At the r2SCAN level, cubic Li₂RhAl (F4̄3m) (remark: not checked against measurements) shows a Li s-state weight in the summed PDOS at E_F of 7 %, a percentage Li p character of the projected density of states at the Fermi level of 4 %, a Rh s-state weight in the summed PDOS at E_F of 7 %, a percentage Rh p character of the projected density of states at the Fermi level of 2 %, a PDOS_Rh-d(E_F)/ΣPDOS(E_F) of 34 % and an Al s-state weight in the summed PDOS at E_F of 5 %.